r2SCAN gives GeSi4C5(102) in P2_1, #4 a surface energy of 2.49 J m⁻².
r2SCAN predicts that Hf2RhPdSnAs(02-21) in R3m, #160 (remark: may be polar) has a surface energy of 1.94 J m⁻².
r²SCAN+rVV10 gives SnTe(210) in P2_13, #198 a surface energy of 0.38 J m⁻².
r2SCAN gives CsLaAu2Bi2(0001) in P6_3/mmc, #194 (alternative termination) a surface energy of 0.51 J m⁻².
r2SCAN predicts that LaRh(11-20) in P6_3/mmc, #194 (remark: perhaps lowered by a distortion) has a surface energy of 0.46 J m⁻².
r2SCAN predicts that Be8Ge8P15N(100) in P1, #1 has a surface energy of 1.10 J m⁻².
r2SCAN predicts that Co2MoAl(211) in Fm-3m, #225 has a surface energy of 2.83 J m⁻².
r²SCAN+rVV10 predicts that Ir4Si3As2Te3(100) in P1, #1 (remark: may be polar) has a surface energy of 1.40 J m⁻².
r2SCAN gives the (210) surface of Y2GeSi in P21/m a surface energy of 1.09 J m⁻².
r²SCAN+U+rVV10 predicts that NaNi2AlO6(001) in Cc, #9 (nonmagnetic calculation) has a surface energy of 0.60 J m⁻².
r2SCAN predicts that the (201) surface of CaTbFeCoSi4 in P21/m has a surface energy of 1.39 J m⁻².
r2SCAN predicts that K12Zn5GeS12(02-1) in P1, #1 has a surface energy of 0.30 J m⁻².
r²SCAN+U+rVV10 gives a (010)-oriented surface of TiVO4(OH) in Cc, #9 a surface energy of 0.87 J m⁻².
r2SCAN predicts that the (122) surface of Ga3AlSbAs3 in Pmm2 has a surface energy of 0.68 J m⁻².
r2SCAN gives Ba2SrSiO5(101) in I4/mcm, #140 a surface energy of 0.70 J m⁻².
r2SCAN gives Pd2Se(301) in Pnma, #62 a surface energy of 0.56 J m⁻².
r²SCAN+rVV10 predicts that Sr2BeSb2(101) in Pmmn, #59 has a surface energy of 0.61 J m⁻².
r2SCAN predicts that the (0001) surface of KBa2Pt8 in P3m1 (another cut) has a surface energy of 0.94 J m⁻².
r2SCAN predicts that CsCu3O4(001) in Cmmm, #65 has a surface energy of 0.23 J m⁻².
PBEsol predicts that Zr4SnB2N2(10-11) in P-6m2, #187 has a surface energy of 2.01 J m⁻².
r2SCAN predicts that RbY2Au4(001) in I4/mmm, #139 has a surface energy of 0.32 J m⁻².
r2SCAN predicts that the (112) surface of Ta3Re4Al in I4/mmm has a surface energy of 3.38 J m⁻².
r²SCAN+U gives the (111) surface of Cu3Ge2Nb2O12 in Pn-3 a surface energy of 1.48 J m⁻².
PBEsol gives the (10-11) surface of MgPtGe in P-62m a surface energy of 1.11 J m⁻².